Computed values

## Ni18Al4GaSi (I4/mmm)
r²SCAN results
energy of formation: -0.41 eV/atom

## Ca3PbMo2O10 (Pmm2)
rev-vdW-DF2 results
energy of formation: -2.39 eV/atom

## CaSb (P63/mmc)
HSE results
remark: doubtful: it includes the strain energy of another functional's geometry
energy of formation: -1.01 eV/atom

## hafnium germanate (I41/amd)
revTPSS results
energy of formation: -2.64 eV/atom